Simulation summary

SnSSe, ultrathin sheet, +2% biaxial strain in its plane by DFT (PBEsol) → min. optical phonon freq. at Γ (imag. as negative) 131.9 cm-1
ordered Ga₀.₅Al₀.₅As₀.₇₅Sb₀.₂₅ in Pm, #6 by DFT-LDA → min. optical phonon freq. at Γ (imag. as negative) 56.85 cm-1